Calculated properties

At the r2SCAN level, tetragonal Ni₇Zn₄Te₂ (P4mm, #99) (remark: the magnetic order is undecided) shows a net magnetization of 0.0 μB/atom.
At the r2SCAN+rVV10 level, tetragonal RbIr₂B₂ (I4/mmm, #139) shows a net magnetization of 0.0 μB/atom.
At the r2SCAN+rVV10 level, orthorhombic MgScInS₄ (Imma, #74) shows a net magnetization of 0.0 μB/atom.
According to r2SCAN, rhombohedral BaTa₂O₃(PO₄)₂ (R3̄m, #166) has a net magnetization of 0.0 μB/atom.
According to r2SCANh, triclinic Ba₂₄AgN₈F₂₃ (P1, #1) has a net magnetization of 0.0 μB/atom.
At the r2SCAN level, rhombohedral Ag₃MgAl₃S₇ (R3, #146) shows a net magnetization of 0.0 μB/atom.
At the HSE06 level, Sr3CdSn12O16 (P3) shows a net magnetization of 0.0 μB/atom.
At the r2SCAN level, monoclinic UPt₇Hg₂ (C2/m, #12) shows a net magnetization of 0.0 μB/atom.
At the r2SCAN+rVV10 level, tetragonal Mg₂Cd₃SiO₄(PO₄)₂ (I4₁/acd, #142) shows a net magnetization of 0.0 μB/atom.
At the HSE06 level, Cs2LaTh5O11N (Pm) shows a net magnetization of 0.0 μB/atom.
According to OFR2, hexagonal diiron arsenide (Fe₂As) (P6̄2m, #189) has a net magnetization of 1.0 μB/atom.
At the r2SCAN level, cubic Sr₈MgGe₄Ta₃O₂₄ (Pm3̄m, #221) (remark: the magnetic order is undecided) shows a net magnetization of 0.0 μB/atom.
According to r2SCANh, monoclinic BaSb₂O₄ (C2, #5) has a net magnetization of 0.0 μB/atom.
At the r2SCAN+U level, Rb2V3O8 (P4bm) (remark: the magnetic order is undecided) shows a net magnetization of 0.1 μB/atom.
At the r2SCAN level, monoclinic Sn₅O₆ (P2₁, #4) shows a net magnetization of 0.0 μB/atom.
At the r2SCAN level, La(SeO3)F (P21/c) shows a net magnetization of 0.0 μB/atom.
According to HSE06, CuBS2 (I-42d) has a net magnetization of 0.0 μB/atom.
According to r2SCAN, orthorhombic Tc₃C₂ (Cmcm, #63) has a net magnetization of 0.0 μB/atom.
According to r2SCAN, Sc2O2Te (I4/mmm) has a net magnetization of 0.0 μB/atom.
At the r2SCAN level, tetragonal TiMnIrAl (I4̄m2, #119) shows a net magnetization of 0.0 μB/atom.
According to r2SCAN, BeSiSb2 (I-42d) has a net magnetization of 0.0 μB/atom.
According to r2SCAN, IrCd4 (Im-3m) has a net magnetization of 0.0 μB/atom.
At the r2SCAN+rVV10 level, Al12O17 (Cmcm) shows a net magnetization of 0.0 μB/atom.
According to HSE06+D3, monoclinic Cs₈Li₅Cu₃Te₈ (Pm, #6) has a net magnetization of 0.0 μB/atom.
According to r2SCANh, triclinic Sr₂₃ThPoTe₇O₄₈ (P1̄, #2) has a net magnetization of 0.0 μB/atom.
At the r2SCAN level, triclinic Co₅Ni₂Pt₅ (P1̄, #2) shows a net magnetization of 1.2 μB/atom.
At the r2SCAN level, tetragonal La₁₅Cu₁₆InO₁₆S₁₆ (I4mm, #107) shows a net magnetization of 0.0 μB/atom.
At the r2SCAN level, rhombohedral Au₂Al₃Bi (R3̄m, #166) shows a net magnetization of 0.0 μB/atom.
At the r2SCAN level, rhombohedral HfNi₄Cu (R3m, #160) (remark: the magnetic order is undecided) shows a net magnetization of 0.0 μB/atom.
At the r2SCAN level, Zn2Te3O8 (C2/c) shows a net magnetization of 0.0 μB/atom.
According to rev-vdW-DF2, orthorhombic Ca₄InO (Cmcm, #63) has a net magnetization of 0.0 μB/atom.
According to r2SCAN, orthorhombic LiNdTi₂O₆ (Pmc2₁, #26) (remark: 4f moments left out) has a net magnetization of 0.0 μB/atom.